Sr2CrOsO6 (P21/m) by r2SCAN+U → computed energy gap 0.8 eV
Ti2CrCoAs2 (P21/m), (11-1) facet by r2SCAN+rVV10 → surface energy γ 2.1 J/m2
MoMnRh6 (P-6m2), u: 5.0, j: 0.64, double counting: fixed, bands: r2scan, kelvin: 600 by r2SCAN+DMFT at 600 K with U = 5 eV, J = 0.64 eV and a fixed double counting, paramagnetic → charge gap of the paramagnetic DMFT solution 0.0 eV, maximum persistent local magnetic moment along one axis in the paramagnetic state (DMFT) 2.51 μB, largest single-axis instantaneous local moment from dynamical mean-field theory 3.05 μB
Ru2O5 (C2/c) by r2SCAN+rVV10 → formation energy -1.1 eV atom⁻¹
AuSiNS (Pca21) by r2SCAN+rVV10 → computed energy gap 0.0 eV
Zn2ZrGeN4 (P-3m1) by r²SCAN → formation energy -0.4 eV atom⁻¹
Ac2Pd2O5 (Ima2) by r²SCAN → formation energy -2.1 eV atom⁻¹
Ag4CdFe2SnO8 (P1) by HSE → computed minimum direct band gap 1.43 eV
AgScS2 (P3m1) by AFQMC on cohesion (against r2SCAN) → auxiliary-field quantum Monte Carlo correction to the cohesive energy -0.02 eV atom⁻¹
K6Ag6BrF23 (Cm) by HSE → computed minimum direct band gap 2.40 eV, computed band-gap energy (incl. SOC) 2.37 eV
iron(III) titanate (Cc) by HSE → mean AM spin splitting at the HSE06 level 0.079 eV
LiAl(SeO4)2 (C2/m), (001) facet by r²SCAN → surface energy γ 0.3 J/m2
Fe2RuGe7 (I4/mmm), double counting: fixed, bands: r2scan, kelvin: 600 by r2SCAN+DMFT at 600 K with a fixed double counting, paramagnetic → charge gap of the paramagnetic DMFT solution 0.0 eV, m*/m_band (DMFT) 1.22, DMFT Sommerfeld coefficient C_el/T per formula unit 16.8 mJ/(mol K²), maximum persistent local magnetic moment along one axis in the paramagnetic state (DMFT) 0.26 μB, largest single-axis instantaneous local moment from dynamical mean-field theory 1.69 μB
Mg3MoN4 (P-1) by r²SCAN → computed minimum direct band gap 1.83 eV
Al(NO3)2F (Pmn21) by r2SCAN+rVV10 → ρ_calc 2.31 g/cc, signed distance to the hull of all other phases (positive above) -1 meV atom⁻¹, cohesive energy per atom 4.36 eV atom⁻¹
La3As4 (P21/m) by r2SCAN+rVV10 → mean atomic volume 28 Å^3/atom